* ZrMnIr₂ (Fm3̄m): r²SCAN largest atom-resolved magnetic moment 4.10 μ_B, saturation magnetization 0.90 T, magnitude of the spin polarisation P at the Fermi energy 68 %, magnetic energy difference ΔE = E_other − EFM (lowest-energy other order) 66 meV per magnetic atom
* LaMnN₂ (I4̄2d): PBE largest atom-resolved magnetic moment 2.21 μ_B, saturation magnetization 0.00 T, magnitude of the spin polarisation P at the Fermi energy 0.0 %, magnetic energy difference ΔE = E_other − EFM (lowest-energy other order) -162 meV per magnetic atom
* W₄MnB₃ (I4/mcm): r²SCAN largest atom-resolved magnetic moment 2.15 μ_B, saturation magnetization 0.00 T, magnitude of the spin polarisation P at the Fermi energy 0.0 %, magnetic energy difference ΔE = E_other − EFM (lowest-energy other order) -42 meV per magnetic atom
* thiospinel MgCr₂S₄: r²SCAN largest atom-resolved magnetic moment 2.80 μ_B, saturation magnetization 0.53 T
* EuCu₃Fe₄O₁₂ (Im3̄): r²SCAN largest atom-resolved magnetic moment 6.25 μ_B, saturation magnetization 0.44 T, magnitude of the spin polarisation P at the Fermi energy 60 %, magnetic energy difference ΔE = E_other − EFM (lowest-energy other order) -12 meV per magnetic atom
* NiFe₂VO₆ (R32): r²SCAN largest atom-resolved magnetic moment 3.72 μ_B, saturation magnetization 0.00 T, magnetic energy difference ΔE = E_other − EFM (lowest-energy other order) -131 meV per magnetic atom
* Ac₂CoMnO₆ (C2/m): PBE+U largest atom-resolved magnetic moment 2.97 μ_B, saturation magnetization 0.55 T, magnetic energy difference ΔE = E_other − EFM (lowest-energy other order) 41 meV per magnetic atom
* FeRhAl2 (I4/mmm): r²SCAN largest atom-resolved magnetic moment 2.16 μ_B, saturation magnetization 0.00 T, magnitude of the spin polarisation P at the Fermi energy 0.0 %, magnetic energy difference ΔE = E_other − EFM (lowest-energy other order) -175.7 meV per magnetic atom